Computed values

| Formula | Space group | Functional | Heat of formation [eV atom⁻¹] |
|---|---|---|---|
| C16H20S2 | C222_1 | r2SCAN+rVV10 | -0.05 |
| NbRhPtZn | I-4m2 | DFT (r2SCAN) | -0.64 |